Computed values

(100) surface of Si0.5Ge0.5 whose dimers each carry OH on silicon and H on germanium, on alternate sides of the row, etch step (*Ge)(*GeH)(*Si)Si(OH) + HBr(g) → (*Ge)(*GeH)(*Si)SiBr + H2O(g) (HBr replacing OH), reacting Si initially bonded to O (1.66 Å), Si (2.36 Å), Ge (2.40 Å) and Ge (2.47 Å), breaking the 1.66 Å bond, cell area 1.22 nm² by transition-state theory on HSE06-D3(BJ)//r2SCAN+rVV10 with a CCSD(T) cluster correction (remark: r2SCAN+rVV10 missed its lab check on barriers; one random arrangement of the alloy) => log base 10 of the number of barrier crossings per second per open site from the gas at 25 °C and 1 Torr -6.4, log base 10 of the number of barrier crossings per second per open site from the gas at 250 °C and 1 Torr -2.8, log base 10 of the number of barrier crossings per second per open site from the gas at 600 °C and 1 Torr -0.8, log10 of the rate constant in s⁻¹ for passage from the adsorbed state through the TS at 25 °C -2.4, log10 of the rate constant in s⁻¹ for passage from the adsorbed state through the TS at 250 °C 3.9, log10 of the rate constant in s⁻¹ for passage from the adsorbed state through the TS at 600 °C 7.2
SiO2(101) (α-cristobalite, 4.9 F/nm²), etch step (*O)2SiF2 + H2O(g) → (*O)SiF2(OH) + *OH (H2O breaking the Si-O back bond; once the site has reacted with 1 HF), in-plane cell area of 1.63 nm² by transition-state theory on HSE06-D3(BJ)//r2SCAN+rVV10 with a ωB97M-V cluster correction (remark: r2SCAN+rVV10 missed its lab check on barriers; a lower path may exist) => log base 10 of the number of barrier crossings per second per open site from the gas at 25 °C and 1 Torr -14.3, log base 10 of the number of barrier crossings per second per open site from the gas at 250 °C and 1 Torr -7.3, log base 10 of the number of barrier crossings per second per open site from the gas at 600 °C and 1 Torr -3.4, log10 of the rate constant in s⁻¹ for passage from the adsorbed state through the TS at 25 °C -7.9, log10 of the rate constant in s⁻¹ for passage from the adsorbed state through the TS at 250 °C 0.3
clean Si(111)-2×2 with adatoms, reaction NH3(g) → NH2* + H* (dissociative adsorption; NH2 goes to the Si adatom and H to the Si rest atom) at an adatom and the nearest rest atom (bare Si and bare Si), 1.54 nm² cell by transition-state theory on r2SCAN+rVV10 (remark: this method missed its lab check on barriers; a spin crossing wasn't calculated) => decadic logarithm of the rate of passage over the barrier (s⁻¹ per empty site) starting from gas at 1 Torr and 400 °C 4.6, decadic logarithm of the rate of passage over the barrier (s⁻¹ per empty site) starting from gas at 1 Torr and 600 °C 4.0, decadic logarithm of the rate of passage over the barrier (s⁻¹ per empty site) starting from gas at 1 Torr and 800 °C 3.7, decadic logarithm of the rate of passage over the barrier (s⁻¹ per empty site) starting from gas at 1 Torr and 1000 °C 3.5